formula	case	method	remark	E$_{vac}$ − E$_{CBM}$ [eV]
molybdenum ditelluride (MoTe$_2$)	isolated sheet, two layers, turned 180°, Te over Te	HSE06@PBE	doubtful: the step to a band edge, which was taken from another method's bands, may not hold here	3.48
platinum disulfide (PtS$_2$)	isolated sheet, two layers, turned 180°, S over a deeper S	HSE06@PBE	doubtful	4.47
WSeTe	isolated sheet, two layers, parallel, Te over Se	BLYP	doubtful	4.35
tin diselenide (SnSe$_2$)	isolated sheet, two layers, parallel, Se over Sn	HSE06@PBE	-	5.23
NiClBr	isolated sheet, two layers, turned 180°, Cl over Br	LDA	doubtful	5.26
SnSSe	isolated sheet, two layers, parallel, S over Se	optB86b-vdW	doubtful	5.26
lead(II) bromide (PbBr$_2$)	isolated sheet, two layers, turned 180°, Br over Pb	rev-vdW-DF2	-	4.46
In$_2$SeS	isolated sheet, two layers, parallel, Se over a hollow	LDA	doubtful	5.24
MoSe2	sheet	LDA	-	3.94
molybdenum disulphide (MoS$_2$)	isolated sheet, two layers, parallel, S over a hollow	optB86b-vdW	doubtful	4.31
indium monoselenide (InSe)	isolated sheet, two layers, turned 180°, Se over Se	optB86b-vdW	-	4.76
GaInS$_2$	isolated sheet, two layers, turned 180°, S over In	r2SCAN+D3(BJ)	doubtful	4.84
PbSe	sheet, two layers, turned 180°, Pb over a hollow	LDA	doubtful	5.62
GaSe	sheet, two layers, turned 180°, Se over Se	LDA	-	4.04
cadmium chloride (CdCl$_2$)	isolated sheet, two layers, turned 180°, Cl over Cd	r2SCAN+D3(BJ)	-	3.89
tin disulfide (SnS$_2$)	isolated sheet, two layers, parallel, S over Sn	HSE06+D3(BJ)	-	5.13
SnSb$_2$Te$_4$	isolated sheet, two layers, parallel, Te over Sb	r2SCAN	-	4.17
gallium(II) sulfide (GaS)	isolated sheet, two layers, turned 180°, S over S	PBE+D3(BJ)	-	3.85
GaInSSe	isolated sheet, two layers, turned 180°, Se over Ga	LDA	-	4.92
TlLuPI	isolated sheet	HSE06	doubtful	3.17
Sb$_2$SeTe$_2$	isolated sheet	HSE06@PBE	doubtful	3.81